Computed values

r2SCAN meta-GGA gives interstitial B at the coincident interface between NiSi2(111) with Si termination and TiN(111) with N termination (A = 0.88 nm² per solute, coincidence lattice of 7:12 surface meshes, azimuthal rotation 10.9°, TiN strained by -2.8% and -2.8%) (remark: not checked against measurements; an idealized interface, with no sites tried inside the TiN; the conductor would break within itself first; the fracture surfaces are metastable) a bulk-to-free-surface segregation energy of an interstitial solute, bulk NiSi2 to TiN fracture surface (negative ⇒ segregation favoured) of -6.21 eV.